tetragonal MgSnP<sub>2</sub> in I-42d, no. 122, (110) surface, slab thickness = 8.4 Å | GGA-PBEsol | valence band maximum below the vacuum level 5.30 eV
BiSbSeTe<sub>2</sub>, neutral Sb on the Bi site (next to 3 Se and 3 Te) in a sheet, 20-site supercell | GGA-PBEsol (remark: doubtful) | valence band maximum below the vacuum level 5.75 eV